Crystal, Case, Functional, Remark, Result
an isolated pair of neutral He and Tl atoms, "lowest electronic state found, relative to the separate atoms", scalar-relativistic PBE0, "not checked against measurements; lacks spin-orbit coupling, which matters here", pair potential V(r) at r = 1.2 Å 12.25 eV; pair potential V(r) at r = 1.3 Å 8.372 eV; pair potential V(r) at r = 1.4 Å 5.784 eV; pair potential V(r) at r = 1.5 Å 4.033 eV; pair potential V(r) at r = 1.6 Å 2.830 eV; pair potential V(r) at r = 1.8 Å 1.408 eV
single gas-phase pair of neutral Ti and Rb atoms, "pair energy minus the sum of the isolated-atom energies, lowest state found", scalar-relativistic r²SCAN, not checked against measurements; r2SCAN's free Ti atom has a configuration that isn't the lowest in CCSD(T), pair potential V(r) at r = 1 Å 131.6 eV; pair potential V(r) at r = 1.1 Å 87.84 eV; pair potential V(r) at r = 1.2 Å 59.57 eV; pair potential V(r) at r = 1.3 Å 40.55 eV; pair potential V(r) at r = 1.4 Å 27.66 eV; pair potential V(r) at r = 1.5 Å 18.88 eV
single gas-phase pair of neutral Kr and Hg atoms, "pair energy minus the sum of the isolated-atom energies, lowest state found", scalar-relativistic CCSD(T), not checked against measurements, pair potential V(r) at r = 1.8 Å 11.93 eV; pair potential V(r) at r = 2 Å 6.269 eV; pair potential V(r) at r = 2.2 Å 3.394 eV; pair potential V(r) at r = 2.4 Å 1.859 eV; pair potential V(r) at r = 2.6 Å 1.012 eV; pair potential V(r) at r = 2.8 Å 0.538 eV
single gas-phase pair of neutral Se and Hg atoms, "pair energy minus the sum of the isolated-atom energies, lowest state found", scalar-relativistic MP2, not checked against measurements, pair potential V(r) at r = 1.8 Å 4.860 eV; pair potential V(r) at r = 2 Å 1.192 eV; pair potential V(r) at r = 2.2 Å -0.025 eV; pair potential V(r) at r = 2.4 Å -0.188 eV
single gas-phase pair of neutral Se and Rb atoms, "pair energy minus the sum of the isolated-atom energies, lowest state found", scalar-relativistic ωB97M-V, not checked against measurements, pair potential V(r) at r = 2.2 Å -0.099 eV; pair potential V(r) at r = 2.4 Å -1.450 eV
single gas-phase pair of neutral Ne and Ga atoms, "pair energy minus the sum of the isolated-atom energies, lowest state found", scalar-relativistic MP2, "not checked against measurements; less sure, as one determinant describes the pair poorly", pair potential V(r) at r = 0.7 Å 218.5 eV
an isolated pair of neutral Cr and Zr atoms, "lowest electronic state found, relative to the separate atoms", scalar-relativistic CCSD(T), not checked against measurements, pair potential V(r) at r = 0.8 Å 299.0 eV; pair potential V(r) at r = 0.9 Å 172.1 eV; pair potential V(r) at r = 1 Å 101.0 eV; pair potential V(r) at r = 1.1 Å 59.76 eV; pair potential V(r) at r = 1.2 Å 34.88 eV; pair potential V(r) at r = 1.3 Å 19.59 eV
single gas-phase pair of neutral Rb and Ag atoms, "pair energy minus the sum of the isolated-atom energies, lowest state found", scalar-relativistic PBE0, not checked against measurements, pair potential V(r) at r = 1.3 Å 53.56 eV; pair potential V(r) at r = 1.4 Å 35.44 eV; pair potential V(r) at r = 1.5 Å 23.50 eV; pair potential V(r) at r = 1.6 Å 15.58 eV; pair potential V(r) at r = 1.8 Å 6.734 eV; pair potential V(r) at r = 2 Å 2.655 eV
single gas-phase pair of neutral Rb and Ir atoms, "pair energy minus the sum of the isolated-atom energies, lowest state found", scalar-relativistic Hartree-Fock, not checked against measurements, pair potential V(r) at r = 0.8 Å 614.9 eV; pair potential V(r) at r = 0.9 Å 378.1 eV; pair potential V(r) at r = 1 Å 234.7 eV
single gas-phase pair of neutral Kr and Sr atoms, "pair energy minus the sum of the isolated-atom energies, lowest state found", scalar-relativistic Hartree-Fock, not checked against measurements, pair potential V(r) at r = 2.2 Å 4.557 eV; pair potential V(r) at r = 2.4 Å 2.557 eV; pair potential V(r) at r = 2.6 Å 1.513 eV; pair potential V(r) at r = 2.8 Å 0.962 eV; pair potential V(r) at r = 3 Å 0.659 eV; pair potential V(r) at r = 3.25 Å 0.444 eV
single gas-phase pair of neutral F and K atoms, "pair energy minus the sum of the isolated-atom energies, lowest state found", scalar-relativistic CCSD(T), not checked against measurements, pair potential V(r) at r = 0.9 Å 50.79 eV; pair potential V(r) at r = 1 Å 31.97 eV; pair potential V(r) at r = 1.1 Å 20.77 eV; pair potential V(r) at r = 1.2 Å 13.39 eV; pair potential V(r) at r = 1.3 Å 7.934 eV; pair potential V(r) at r = 1.4 Å 3.775 eV
an isolated pair of neutral Br and Kr atoms, "lowest electronic state found, relative to the separate atoms", scalar-relativistic Hartree-Fock, not checked against measurements, pair potential V(r) at r = 2.2 Å 3.175 eV; pair potential V(r) at r = 2.4 Å 1.716 eV; pair potential V(r) at r = 2.6 Å 0.933 eV; pair potential V(r) at r = 2.8 Å 0.508 eV; pair potential V(r) at r = 3 Å 0.274 eV
Sb + Sb system (two neutral atoms in free space), "pair energy minus the sum of the isolated-atom energies, lowest state found", scalar-relativistic LDA, not checked against measurements, pair potential V(r) at r = 0.8 Å 737.2 eV; pair potential V(r) at r = 0.9 Å 469.4 eV; pair potential V(r) at r = 1 Å 296.6 eV; pair potential V(r) at r = 1.1 Å 188.5 eV; pair potential V(r) at r = 1.2 Å 121.1 eV; pair potential V(r) at r = 1.3 Å 78.72 eV
single gas-phase pair of neutral Pd and Ir atoms, "pair energy minus the sum of the isolated-atom energies, lowest state found", scalar-relativistic Hartree-Fock, "not checked against measurements; lacks spin-orbit coupling, which matters here", pair potential V(r) at r = 1.8 Å 6.979 eV; pair potential V(r) at r = 2 Å 2.639 eV; pair potential V(r) at r = 2.2 Å 0.623 eV
single gas-phase pair of neutral Ne and Pb atoms, "pair energy minus the sum of the isolated-atom energies, lowest state found", scalar-relativistic PBE0, "not checked against measurements; lacks spin-orbit coupling, which matters here", pair potential V(r) at r = 0.9 Å 167.8 eV; pair potential V(r) at r = 1 Å 108.8 eV; pair potential V(r) at r = 1.1 Å 69.56 eV; pair potential V(r) at r = 1.2 Å 44.52 eV; pair potential V(r) at r = 1.3 Å 28.64 eV; pair potential V(r) at r = 1.4 Å 18.57 eV
single gas-phase pair of neutral Rb and Te atoms, "pair energy minus the sum of the isolated-atom energies, lowest state found", scalar-relativistic MP2, not checked against measurements, pair potential V(r) at r = 0.9 Å 374.0 eV; pair potential V(r) at r = 1 Å 245.5 eV; pair potential V(r) at r = 1.1 Å 166.8 eV; pair potential V(r) at r = 1.2 Å 115.4 eV; pair potential V(r) at r = 1.3 Å 80.11 eV; pair potential V(r) at r = 1.4 Å 55.66 eV
single gas-phase pair of neutral Cl and Cs atoms, "pair energy minus the sum of the isolated-atom energies, lowest state found", scalar-relativistic PBE0, not checked against measurements, pair potential V(r) at r = 0.25 Å 9627.4 eV; pair potential V(r) at r = 0.3 Å 6361.4 eV; pair potential V(r) at r = 0.35 Å 4286.5 eV; pair potential V(r) at r = 0.4 Å 3009.3 eV; pair potential V(r) at r = 0.45 Å 2192.4 eV; pair potential V(r) at r = 0.5 Å 1647.6 eV
single gas-phase pair of neutral Zn and Ag atoms, "pair energy minus the sum of the isolated-atom energies, lowest state found", scalar-relativistic ωB97M-V, not checked against measurements, pair potential V(r) at r = 2.2 Å 0.040 eV; pair potential V(r) at r = 2.4 Å -0.333 eV
single gas-phase pair of neutral Rb and W atoms, "pair energy minus the sum of the isolated-atom energies, lowest state found", scalar-relativistic Hartree-Fock, "not checked against measurements; lacks spin-orbit coupling, which matters here", pair potential V(r) at r = 1.8 Å 11.85 eV; pair potential V(r) at r = 2 Å 6.430 eV; pair potential V(r) at r = 2.2 Å 3.720 eV; pair potential V(r) at r = 2.4 Å 2.227 eV; pair potential V(r) at r = 2.6 Å 1.329 eV; pair potential V(r) at r = 2.8 Å 0.761 eV
single gas-phase pair of neutral Fe and Bi atoms, "pair energy minus the sum of the isolated-atom energies, lowest state found", scalar-relativistic Hartree-Fock, not checked against measurements, pair potential V(r) at r = 0.8 Å 495.7 eV; pair potential V(r) at r = 0.9 Å 313.8 eV
single gas-phase pair of neutral Fe and W atoms, "pair energy minus the sum of the isolated-atom energies, lowest state found", scalar-relativistic Hartree-Fock, "not checked against measurements; lacks spin-orbit coupling, which matters here", pair potential V(r) at r = 1.6 Å 11.54 eV; pair potential V(r) at r = 1.8 Å 6.047 eV; pair potential V(r) at r = 2 Å 3.073 eV
single gas-phase pair of neutral V and Fe atoms, "pair energy minus the sum of the isolated-atom energies, lowest state found", scalar-relativistic r²SCAN, not checked against measurements; r2SCAN's free V atom has a configuration that isn't the lowest in CCSD(T), pair potential V(r) at r = 1.4 Å 0.994 eV; pair potential V(r) at r = 1.5 Å -0.783 eV; pair potential V(r) at r = 1.6 Å -1.510 eV
an isolated pair of neutral P and Xe atoms, "lowest electronic state found, relative to the separate atoms", scalar-relativistic LDA, not checked against measurements, pair potential V(r) at r = 2 Å 2.971 eV; pair potential V(r) at r = 2.2 Å 1.372 eV; pair potential V(r) at r = 2.4 Å 0.821 eV; pair potential V(r) at r = 2.6 Å 0.716 eV; pair potential V(r) at r = 2.8 Å 0.288 eV; pair potential V(r) at r = 3 Å 0.070 eV
single gas-phase pair of neutral H and Bi atoms, "pair energy minus the sum of the isolated-atom energies, lowest state found", scalar-relativistic CCSD(T), "not checked against measurements; lacks spin-orbit coupling, which matters here", pair potential V(r) at r = 1.1 Å 6.307 eV; pair potential V(r) at r = 1.2 Å 2.842 eV; pair potential V(r) at r = 1.3 Å 0.606 eV; pair potential V(r) at r = 1.4 Å -0.805 eV; pair potential V(r) at r = 1.5 Å -1.657 eV